Calculated properties

Within HSE06 on r2SCAN geometries, an O atom (bonded to 3 In at 2.06 to 2.20 Å) in amorphous InGaZnO4 of low density (5.53 g/cm³) (defect-free, quenched sample 1) (remark: such values missed their lab check; a learned potential made the glass) is found to have an electric quadrupole coupling constant C_Q of the O-17 nucleus of -3.57 MHz.